DFT results

Task: estimate the HSE06 result for hexagonal Zr₂BTe [No. 194].
Answer: lowest optical phonon at the zone centre (negative if imaginary) 93.23 cm⁻¹

Task: estimate the r²SCAN result for monoclinic Li₂AcAlTe₃S [No. 8].
Answer: energy of formation -1.35 eV per atom

Task: estimate the r²SCAN result for orthorhombic CrCu₅ [No. 65].
Answer: volume 12.1 Å³ per atom

Task: estimate the PBEsol result for monoclinic RuAsTe [No. 14] (+3.6% [100]/[010] shear strain).
Answer: calculated band gap 0.81 eV

Task: estimate the vdW-DF2 result for Ta5Mo [P4/mmm].
Answer: volume 18.8 Å³ per atom

Task: estimate the PET-MAD-S 1.6 (machine-learned potential) result for tetragonal BaSrPt [No. 107].
Answer: shear modulus (Hill average) 13.26 GPa, Young's modulus (Hill average) 34.06 GPa, elastic constant C11 72.61 GPa, elastic constant C12 15.19 GPa, elastic constant C13 6.49 GPa and elastic constant C33 44.30 GPa

Q: What does PBEsol give for β-beryllium monoxide (biaxially strained by +1.2% in the (100) plane)?
A: The lowest optical phonon at the zone centre (negative if imaginary) is 183.8 cm⁻¹, the mean lattice thermal conductivity at 300 K is 192.1 W/(m K), the lattice thermal conductivity across the c axis at 300 K is 152.1 W/(m K), the lattice thermal conductivity along the c axis at 300 K is 272.1 W/(m K) and the mean lattice thermal conductivity at 300 K with a single isotope of each element is 193.9 W/(m K).
When unstrained BeO (P63mc) is measured, the thermal conductivity is 209 W/(m K) (311 K) and the thermal conductivity is 2.2 W/(cm K) (ceramic, 99.5% BeO). When unstrained BeO (bromellite, P63mc) is measured, the thermal conductivity is 370 W/(m K) (in the basal plane).

Q: What does PET-OMAD-S (machine-learned potential) give for AgCuZn2 [Pmm2]?
A: The volume is 13.8 Å³ per atom.